Simulation summary

r2SCAN gives cubic HfIrNiSc (#216) a Sc 3d PDOS per atom integrated over occupied states of 1.9, a band center ε_3d − EF of occupied Sc states of -2.93 eV, a Hf 5d PDOS per atom integrated over occupied states of 3.1, a band center ε_5d − EF of occupied Hf states of -3.15 eV, a Ni 3d PDOS per atom integrated over occupied states of 8.8 and a band center ε_3d − EF of occupied Ni states of -2.26 eV.

r2SCAN predicts that monoclinic Cr2MnSe4 (#12) has a B/G of 1.72, a longitudinal sound velocity of 4.48 km s⁻¹, a shear wave velocity of 2.56 km s⁻¹, an average speed of sound of 2.85 km s⁻¹, a Debye temp. of 310 K and a theoretical minimum κL of 0.71 W/m-K.